First-principles data

| Formula | Space group | Theory | Result |
|---|---|---|---|
| C$_{6}$H$_{11}$N$_{2}$O$_{4}$P | P-1, no. 2 | r2SCAN+rVV10 | single-crystal elastic constant C24 -0.3 GPa; single-crystal elastic constant C25 1.9 GPa; single-crystal elastic constant C26 -3.5 GPa; single-crystal elastic constant C34 -1.6 GPa; single-crystal elastic constant C35 6.0 GPa; single-crystal elastic constant C36 -2.0 GPa |
| La2NiPdP2 | P-6m2 | r2SCAN meta-GGA | single-crystal elastic constant C11 191 GPa; single-crystal elastic constant C12 90.4 GPa; single-crystal elastic constant C13 75.9 GPa; single-crystal elastic constant C33 148 GPa; single-crystal elastic constant C44 46.7 GPa |
| In$_{2}$LaSb$_{4}$Sr$_{2}$ | C2/m, no. 12 | r2SCAN+rVV10 | single-crystal elastic constant C46 -9.6 GPa |
| La$_{2}$PdSi$_{3}$ | P6/mmm, no. 191 | r2SCAN meta-GGA | single-crystal elastic constant C11 204 GPa; single-crystal elastic constant C12 62.1 GPa; single-crystal elastic constant C13 50.2 GPa; single-crystal elastic constant C33 143 GPa; single-crystal elastic constant C44 55.6 GPa |
| InRh$_{5}$Ti$_{4}$ | P4/mmm, no. 123 | r2SCAN meta-GGA | single-crystal elastic constant C11 260 GPa; single-crystal elastic constant C12 123 GPa; single-crystal elastic constant C13 173 GPa; single-crystal elastic constant C33 231 GPa; single-crystal elastic constant C44 61.6 GPa; single-crystal elastic constant C66 57.1 GPa |
| AuPd$_{2}$Sr$_{5}$ | I4/mcm, no. 140 | r2SCAN meta-GGA | single-crystal elastic constant C11 51.3 GPa; single-crystal elastic constant C12 21.7 GPa; single-crystal elastic constant C13 23.5 GPa; single-crystal elastic constant C33 44.8 GPa; single-crystal elastic constant C44 8.6 GPa; single-crystal elastic constant C66 17.2 GPa |
| BeLi$_{4}$N$_{2}$ | R-3m, no. 166 | r2SCAN meta-GGA | single-crystal elastic constant C11 146 GPa; single-crystal elastic constant C12 28.8 GPa; single-crystal elastic constant C13 21.4 GPa; single-crystal elastic constant C33 236 GPa; single-crystal elastic constant C44 39.2 GPa; single-crystal elastic constant C14 -20.1 GPa |
| Ag$_{3}$F$_{14}$Zr$_{2}$ | P-1, no. 2 | r2SCAN meta-GGA | single-crystal elastic constant C44 32.4 GPa; single-crystal elastic constant C55 30.1 GPa; single-crystal elastic constant C66 53.8 GPa; single-crystal elastic constant C14 11.2 GPa; single-crystal elastic constant C15 2.6 GPa; single-crystal elastic constant C16 -2.5 GPa |
| CaHK$_{3}$O$_{8}$P$_{2}$ | C2/m, no. 12 | r2SCAN meta-GGA | single-crystal elastic constant C11 117 GPa; single-crystal elastic constant C12 32.9 GPa; single-crystal elastic constant C13 37.5 GPa; single-crystal elastic constant C22 120 GPa; single-crystal elastic constant C23 23.7 GPa; single-crystal elastic constant C33 102 GPa |
| Li$_{2}$C$_{6}$H$_{4}$O$_{8}$S$_{2}$·2H$_{2}$O | P-1, no. 2 | r2SCAN+rVV10 | single-crystal elastic constant C44 12.6 GPa; single-crystal elastic constant C55 20.3 GPa; single-crystal elastic constant C66 22.0 GPa; single-crystal elastic constant C14 4.7 GPa; single-crystal elastic constant C15 -11.6 GPa; single-crystal elastic constant C16 -2.1 GPa |
| calcium sulfite | P2$_{1}$/c, no. 14 | r2SCAN meta-GGA | single-crystal elastic constant C46 -6.7 GPa |
| C$_{20}$H$_{12}$N$_{2}$O$_{2}$ | P-1, no. 2 | r2SCAN+rVV10 | single-crystal elastic constant C45 -2.5 GPa; single-crystal elastic constant C46 -1.9 GPa; single-crystal elastic constant C56 -0.6 GPa |